Simulation summary

| compound | space group | theory | bulk modulus [GPa] |
|---|---|---|---|
| CaSnSe2 | R-3m | r2SCAN | 52 |
| Sc2SbTe | R3m | PBEsol | 69 |
| Hf2Ti2CN | Pm | PBEsol | 198 |
| IrNiGe2 | Pmc2_1 | PET-OMat-S (machine-learned potential) | 150 |